Calculated properties

Within HSE06, C substituting for O in m-HfO2 (most stable configuration of each charge state) (remark: the supercell may bias an open shell's anisotropy; not checked against measurements) is found to have a ΔEf (q = +1, EF = E_VBM) at a hydrostatic volume change ΔV/V0 = -1.5% of 44 meV, a ΔEf (q = +1, EF = E_VBM) at a hydrostatic volume change ΔV/V0 = +1.5% of -48 meV, a change in defect formation energy at -2% biaxial strain in the (001) plane for charge state +1, with the Fermi level at the VBM of 127 meV, a change in defect formation energy at +2% biaxial strain in the (001) plane for charge state +1, with the Fermi level at the VBM of -209 meV, a ΔE^f (q = +1, EF = Ev, σ ∥ [100], ε = -1%) of 14 meV and a ΔE^f (q = +1, EF = Ev, σ ∥ [100], ε = +1%) of -23 meV.

Within HSE06, Zn on Al's site in wurtzite AlN [P63mc] (in its lowest form at each charge) (remark: not checked against measurements) is found to have a formation energy change ΔE_form of the defect in charge state 0 for a -1.5% hydrostatic change in cell volume of 82 meV, a formation energy change ΔE_form of the defect in charge state 0 for a +1.5% hydrostatic change in cell volume of -84 meV, a ΔE_form (-2% biaxial strain, (001) plane, q = 0) of 266 meV, a ΔE_form (+2% biaxial strain, (001) plane, q = 0) of -261 meV, a formation energy at -1% strain under [100] uniaxial stress relative to the unstrained crystal, charge state 0, energetically most favourable orientation of 46 meV and a formation energy at +1% strain under [100] uniaxial stress relative to the unstrained crystal, charge state 0, energetically most favourable orientation of -48 meV.

F substituting for O complexed with As substituting for Ge in rutile GeO2 [P4_2/mnm] (most stable configuration of each charge state) was studied in HSE06 (remark: the pair may not be bound; not checked against measurements), where its ΔEf (q = +2, EF = E_VBM) at a hydrostatic volume change ΔV/V0 = -1.5% equals 59 meV, its ΔEf (q = +2, EF = E_VBM) at a hydrostatic volume change ΔV/V0 = +1.5% equals -67 meV, its change in defect formation energy at -2% biaxial strain in the (001) plane for charge state +2, with the Fermi level at the VBM equals 108 meV, its change in defect formation energy at +2% biaxial strain in the (001) plane for charge state +2, with the Fermi level at the VBM equals -242 meV, its ΔE^f (q = +2, EF = Ev, σ ∥ [100], ε = -1%) equals 8 meV and its ΔE^f (q = +2, EF = Ev, σ ∥ [100], ε = +1%) equals -39 meV.

Within PBEsol, a Mn substitutional in fcc Ag (remark: this method missed its lab check) is found to have a formation energy change ΔE_form for a -1.5% hydrostatic change in cell volume of -19 meV, a formation energy change ΔE_form for a +1.5% hydrostatic change in cell volume of 17 meV, a change in defect formation energy at -2% biaxial strain in the (111) plane of -33 meV, a change in defect formation energy at +2% biaxial strain in the (111) plane of 26 meV, a change in defect formation energy at -1% strain under uniaxial stress along [100] of -2 meV and a change in defect formation energy at +1% strain under uniaxial stress along [100] of 1 meV.

A Te substitutional in Si-I (most stable configuration of each charge state) was studied in HSE06, where its ΔEf (q = +1, EF = E_VBM) at a hydrostatic volume change ΔV/V0 = -1.5% equals 114 meV, its ΔEf (q = +1, EF = E_VBM) at a hydrostatic volume change ΔV/V0 = +1.5% equals -112 meV, its change in defect formation energy at -2% biaxial strain in the (001) plane for charge state +1, with the Fermi level at the VBM equals 254 meV, its change in defect formation energy at +2% biaxial strain in the (001) plane for charge state +1, with the Fermi level at the VBM equals -56 meV, its ΔE^f (q = +1, EF = Ev, σ ∥ [110], ε = -1%) equals 110 meV and its ΔE^f (q = +1, EF = Ev, σ ∥ [110], ε = +1%) equals -17 meV.

Within HSE06, the H interstitial complexed with N substituting for C in 3C-SiC [F-43m] (most stable configuration of each charge state) (remark: not checked against measurements) is found to have a formation energy change ΔE_form of the defect in charge state 0 for a -1.5% hydrostatic change in cell volume of -11 meV, a formation energy change ΔE_form of the defect in charge state 0 for a +1.5% hydrostatic change in cell volume of 10 meV, a formation energy relative to the unstrained crystal at -2% biaxial strain in the (001) plane, most stable orientation, defect charge 0 of -30 meV, a formation energy relative to the unstrained crystal at +2% biaxial strain in the (001) plane, most stable orientation, defect charge 0 of 15 meV, a formation energy at -1% strain under [110] uniaxial stress relative to the unstrained crystal, charge state 0, energetically most favourable orientation of -24 meV and a formation energy at +1% strain under [110] uniaxial stress relative to the unstrained crystal, charge state 0, energetically most favourable orientation of -7 meV.

Within HSE06, the F interstitial complexed with F substituting for O in monoclinic Ga1 In1 O4 Zn1 [P2/m] (no cation disorder, lowest-energy defect geometry at each charge) (remark: the supercell may bias an open shell's anisotropy; not checked against measurements) is found to have a ΔEf (q = +1, EF = E_VBM) at a hydrostatic volume change ΔV/V0 = -1.5% of 209 meV, a ΔEf (q = +1, EF = E_VBM) at a hydrostatic volume change ΔV/V0 = +1.5% of -211 meV, a change in defect formation energy at -2% biaxial strain in the (001) plane for charge state +1, with the Fermi level at the VBM of 332 meV, a change in defect formation energy at +2% biaxial strain in the (001) plane for charge state +1, with the Fermi level at the VBM of -290 meV, a ΔE^f (q = +1, EF = Ev, σ ∥ [100], ε = -1%) of 42 meV and a ΔE^f (q = +1, EF = Ev, σ ∥ [100], ε = +1%) of -39 meV.

Within HSE06, the H interstitial in zincblende ZnS [F-43m] (most stable configuration of each charge state) (remark: not checked against measurements) is found to have a ΔEf (q = +1, EF = E_VBM) at a hydrostatic volume change ΔV/V0 = -1.5% of 101 meV, a ΔEf (q = +1, EF = E_VBM) at a hydrostatic volume change ΔV/V0 = +1.5% of -99 meV, a formation energy relative to the unstrained crystal at +2% biaxial strain in the (001) plane, most stable orientation, defect charge +1, Fermi energy at the valence band edge of -28 meV, a formation energy at -1% strain under [110] uniaxial stress relative to the unstrained crystal, charge state +1, energetically most favourable orientation, Fermi level at the valence band maximum of 60 meV and a formation energy at +1% strain under [110] uniaxial stress relative to the unstrained crystal, charge state +1, energetically most favourable orientation, Fermi level at the valence band maximum of -16 meV.

Within HSE06, the H interstitial in rhombohedral LaAlO3 [R-3c] (most stable configuration of each charge state) (remark: rough, as the host's stress is far from linear; not checked against measurements) is found to have a ΔEf (q = -1, EF = E_VBM) at a hydrostatic volume change ΔV/V0 = -1.5% of 117 meV, a ΔEf (q = -1, EF = E_VBM) at a hydrostatic volume change ΔV/V0 = +1.5% of -116 meV and a formation energy at -1% strain under [100] uniaxial stress relative to the unstrained crystal, charge state -1, energetically most favourable orientation, Fermi level at the valence band maximum of -120 meV.

B substituting for C in rocksalt TaC was studied in PBEsol (remark: not checked against measurements), where its formation energy change ΔE_form for a -1.5% hydrostatic change in cell volume equals 56 meV, its formation energy change ΔE_form for a +1.5% hydrostatic change in cell volume equals -56 meV, its change in defect formation energy at -2% biaxial strain in the (001) plane equals 119 meV, its change in defect formation energy at +2% biaxial strain in the (001) plane equals -125 meV, its change in defect formation energy at -1% strain under uniaxial stress along [100] equals 26 meV and its change in defect formation energy at +1% strain under uniaxial stress along [100] equals -28 meV.

Within HSE06, an oxygen divacancy in cubic Mg1 O1 [Fm-3m] (most stable configuration of each charge state) (remark: the supercell may bias an open shell's anisotropy; not checked against measurements) is found to have a ΔEf (q = +1, EF = E_VBM) at a hydrostatic volume change ΔV/V0 = -1.5% of 66 meV, a ΔEf (q = +1, EF = E_VBM) at a hydrostatic volume change ΔV/V0 = +1.5% of -73 meV, a formation energy relative to the unstrained crystal at -2% biaxial strain in the (001) plane, most stable orientation, defect charge +1, Fermi energy at the valence band edge of 121 meV, a formation energy relative to the unstrained crystal at +2% biaxial strain in the (001) plane, most stable orientation, defect charge +1, Fermi energy at the valence band edge of -136 meV, a formation energy at -1% strain under [110] uniaxial stress relative to the unstrained crystal, charge state +1, energetically most favourable orientation, Fermi level at the valence band maximum of 49 meV and a formation energy at +1% strain under [110] uniaxial stress relative to the unstrained crystal, charge state +1, energetically most favourable orientation, Fermi level at the valence band maximum of 10 meV.

S substituting for Mo in α-MoSi2 was studied in PBEsol (remark: not checked against measurements), where its formation energy change ΔE_form for a -1.5% hydrostatic change in cell volume equals 130 meV, its formation energy change ΔE_form for a +1.5% hydrostatic change in cell volume equals -135 meV, its change in defect formation energy at -2% biaxial strain in the (001) plane equals 191 meV, its change in defect formation energy at +2% biaxial strain in the (001) plane equals -253 meV, its change in defect formation energy at -1% strain under uniaxial stress along [100] equals 32 meV and its change in defect formation energy at +1% strain under uniaxial stress along [100] equals -50 meV.

Interstitial H next to interstitial H in Si2N2O [Cmc21] (in its lowest form at each charge) was studied in HSE06 (remark: the pair may not be bound; not checked against measurements), where its ΔEf (q = +2, EF = E_VBM) at a hydrostatic volume change ΔV/V0 = -1.5% equals -77 meV, its ΔEf (q = +2, EF = E_VBM) at a hydrostatic volume change ΔV/V0 = +1.5% equals 46 meV, its change in defect formation energy at -2% biaxial strain in the (001) plane for charge state +2, with the Fermi level at the VBM equals -266 meV, its change in defect formation energy at +2% biaxial strain in the (001) plane for charge state +2, with the Fermi level at the VBM equals 32 meV, its ΔE^f (q = +2, EF = Ev, σ ∥ [100], ε = -1%) equals -33 meV and its ΔE^f (q = +2, EF = Ev, σ ∥ [100], ε = +1%) equals 30 meV.

Co substituting for La in hexagonal La2O3 (most stable configuration of each charge state) was studied in HSE06 (remark: the supercell may bias an open shell's anisotropy; not checked against measurements), where its ΔEf (q = -1, EF = E_VBM) at a hydrostatic volume change ΔV/V0 = -1.5% equals -23 meV, its ΔEf (q = -1, EF = E_VBM) at a hydrostatic volume change ΔV/V0 = +1.5% equals 1 meV, its change in defect formation energy at -2% biaxial strain in the (001) plane for charge state -1, with the Fermi level at the VBM equals -314 meV, its change in defect formation energy at +2% biaxial strain in the (001) plane for charge state -1, with the Fermi level at the VBM equals 77 meV, its formation energy at -1% strain under [100] uniaxial stress relative to the unstrained crystal, charge state -1, energetically most favourable orientation, Fermi level at the valence band maximum equals -59 meV and its formation energy at +1% strain under [100] uniaxial stress relative to the unstrained crystal, charge state -1, energetically most favourable orientation, Fermi level at the valence band maximum equals -6 meV.

As on Si's site next to interstitial O in alpha-quartz SiO2 [P3221] (in its lowest form at each charge) was studied in HSE06 (remark: not checked against measurements), where its ΔEf (q = -1, EF = E_VBM) at a hydrostatic volume change ΔV/V0 = -1.5% equals 94 meV, its ΔEf (q = -1, EF = E_VBM) at a hydrostatic volume change ΔV/V0 = +1.5% equals -87 meV, its change in defect formation energy at -2% biaxial strain in the (001) plane for charge state -1, with the Fermi level at the VBM equals 358 meV, its change in defect formation energy at +2% biaxial strain in the (001) plane for charge state -1, with the Fermi level at the VBM equals -321 meV, its formation energy at -1% strain under [100] uniaxial stress relative to the unstrained crystal, charge state -1, energetically most favourable orientation, Fermi level at the valence band maximum equals 68 meV and its formation energy at +1% strain under [100] uniaxial stress relative to the unstrained crystal, charge state -1, energetically most favourable orientation, Fermi level at the valence band maximum equals -108 meV.

A vacant Si site complexed with P substituting for Si in beta-Si3N4 (most stable configuration of each charge state) was studied in HSE06 (remark: not checked against measurements), where its ΔEf (q = -3, EF = E_VBM) at a hydrostatic volume change ΔV/V0 = -1.5% equals 69 meV, its ΔEf (q = -3, EF = E_VBM) at a hydrostatic volume change ΔV/V0 = +1.5% equals -92 meV, its change in defect formation energy at -2% biaxial strain in the (001) plane for charge state -3, with the Fermi level at the VBM equals 47 meV, its change in defect formation energy at +2% biaxial strain in the (001) plane for charge state -3, with the Fermi level at the VBM equals -270 meV, its formation energy at -1% strain under [100] uniaxial stress relative to the unstrained crystal, charge state -3, energetically most favourable orientation, Fermi level at the valence band maximum equals -111 meV and its formation energy at +1% strain under [100] uniaxial stress relative to the unstrained crystal, charge state -3, energetically most favourable orientation, Fermi level at the valence band maximum equals -147 meV.

A Si substitutional in cubic Nb [Im-3m] was studied in PBEsol (remark: this method makes the host too soft in shear; this method missed its lab check), where its formation energy change ΔE_form for a -1.5% hydrostatic change in cell volume equals -94 meV, its formation energy change ΔE_form for a +1.5% hydrostatic change in cell volume equals 90 meV, its change in defect formation energy at -2% biaxial strain in the (110) plane equals -70 meV, its change in defect formation energy at +2% biaxial strain in the (110) plane equals 64 meV, its change in defect formation energy at -1% strain under uniaxial stress along [100] equals -23 meV and its change in defect formation energy at +1% strain under uniaxial stress along [100] equals 14 meV.

Zn on Si's site in zinc-blende SiGe [F-43m] (an ordered alloy, in its lowest form at each charge) was studied in HSE06 (remark: not checked against measurements), where its ΔEf (q = -1, EF = E_VBM) at a hydrostatic volume change ΔV/V0 = -1.5% equals 29 meV, its ΔEf (q = -1, EF = E_VBM) at a hydrostatic volume change ΔV/V0 = +1.5% equals -32 meV, its formation energy relative to the unstrained crystal at -2% biaxial strain in the (001) plane, most stable orientation, defect charge -1, Fermi energy at the valence band edge equals -130 meV, its formation energy relative to the unstrained crystal at +2% biaxial strain in the (001) plane, most stable orientation, defect charge -1, Fermi energy at the valence band edge equals -304 meV, its formation energy at -1% strain under [110] uniaxial stress relative to the unstrained crystal, charge state -1, energetically most favourable orientation, Fermi level at the valence band maximum equals -106 meV and its formation energy at +1% strain under [110] uniaxial stress relative to the unstrained crystal, charge state -1, energetically most favourable orientation, Fermi level at the valence band maximum equals -80 meV.

The H interstitial complexed with As substituting for N in wurtzite GaN (most stable configuration of each charge state) was studied in HSE06 (remark: not checked against measurements), where its ΔEf (q = +1, EF = E_VBM) at a hydrostatic volume change ΔV/V0 = -1.5% equals 416 meV, its ΔEf (q = +1, EF = E_VBM) at a hydrostatic volume change ΔV/V0 = +1.5% equals -413 meV, its change in defect formation energy at -2% biaxial strain in the (001) plane for charge state +1, with the Fermi level at the VBM equals 1034 meV, its change in defect formation energy at +2% biaxial strain in the (001) plane for charge state +1, with the Fermi level at the VBM equals -920 meV, its formation energy at -1% strain under [100] uniaxial stress relative to the unstrained crystal, charge state +1, energetically most favourable orientation, Fermi level at the valence band maximum equals 187 meV and its formation energy at +1% strain under [100] uniaxial stress relative to the unstrained crystal, charge state +1, energetically most favourable orientation, Fermi level at the valence band maximum equals -164 meV.

Ag on Pt's site in Pt [Fm-3m] was studied in PBEsol (remark: this method missed its lab check), where its formation energy change ΔE_form for a -1.5% hydrostatic change in cell volume equals 26 meV, its formation energy change ΔE_form for a +1.5% hydrostatic change in cell volume equals -28 meV, its change in defect formation energy at -2% biaxial strain in the (111) plane equals 36 meV, its change in defect formation energy at +2% biaxial strain in the (111) plane equals -17 meV, its change in defect formation energy at -1% strain under uniaxial stress along [100] equals 3 meV and its change in defect formation energy at +1% strain under uniaxial stress along [100] equals -3 meV.

Within HSE06, interstitial P in zinc-blende GaP [F-43m] (in its lowest form at each charge) (remark: not checked against measurements) is found to have a ΔEf (q = -1, EF = E_VBM) at a hydrostatic volume change ΔV/V0 = -1.5% of 183 meV, a ΔEf (q = -1, EF = E_VBM) at a hydrostatic volume change ΔV/V0 = +1.5% of -180 meV, a formation energy relative to the unstrained crystal at -2% biaxial strain in the (001) plane, most stable orientation, defect charge -1, Fermi energy at the valence band edge of -42 meV, a formation energy relative to the unstrained crystal at +2% biaxial strain in the (001) plane, most stable orientation, defect charge -1, Fermi energy at the valence band edge of -584 meV, a formation energy at -1% strain under [110] uniaxial stress relative to the unstrained crystal, charge state -1, energetically most favourable orientation, Fermi level at the valence band maximum of -48 meV and a formation energy at +1% strain under [110] uniaxial stress relative to the unstrained crystal, charge state -1, energetically most favourable orientation, Fermi level at the valence band maximum of -143 meV.

Fe substituting for Sc in L12 Al3Sc was studied in PBEsol (remark: not checked against measurements), where its formation energy change ΔE_form for a -1.5% hydrostatic change in cell volume equals -85 meV, its formation energy change ΔE_form for a +1.5% hydrostatic change in cell volume equals 81 meV, its change in defect formation energy at -2% biaxial strain in the (001) plane equals -211 meV, its change in defect formation energy at +2% biaxial strain in the (001) plane equals 137 meV, its change in defect formation energy at -1% strain under uniaxial stress along [100] equals -40 meV and its change in defect formation energy at +1% strain under uniaxial stress along [100] equals 30 meV.

N substituting for O complexed with F substituting for O in monoclinic Hf1 O4 Zr1 [Pc] (alloy with ordered site occupancies, energetically preferred defect structure taken separately for each charge) was studied in HSE06 (remark: the supercell may bias an open shell's anisotropy; not checked against measurements), where its ΔEf (q = -1, EF = E_VBM) at a hydrostatic volume change ΔV/V0 = -1.5% equals 105 meV, its ΔEf (q = -1, EF = E_VBM) at a hydrostatic volume change ΔV/V0 = +1.5% equals -92 meV, its change in defect formation energy at -2% biaxial strain in the (001) plane for charge state -1, with the Fermi level at the VBM equals 81 meV, its change in defect formation energy at +2% biaxial strain in the (001) plane for charge state -1, with the Fermi level at the VBM equals -64 meV, its ΔE^f (q = -1, EF = Ev, σ ∥ [100], ε = -1%) equals -27 meV and its ΔE^f (q = -1, EF = Ev, σ ∥ [100], ε = +1%) equals 30 meV.

F on O's site next to Li on Ga's site in beta-Ga2O3 [C2/m] (in its lowest form at each charge) was studied in HSE06 (remark: the supercell may bias an open shell's anisotropy; not checked against measurements), where its formation energy change ΔE_form of the defect in charge state 0 for a -1.5% hydrostatic change in cell volume equals 23 meV, its formation energy change ΔE_form of the defect in charge state 0 for a +1.5% hydrostatic change in cell volume equals -32 meV, its ΔE_form (-2% biaxial strain, (001) plane, q = 0) equals 62 meV, its ΔE_form (+2% biaxial strain, (001) plane, q = 0) equals -150 meV, its change in defect formation energy at -1% strain under uniaxial stress along [100], charge state 0 equals 29 meV and its change in defect formation energy at +1% strain under uniaxial stress along [100], charge state 0 equals -34 meV.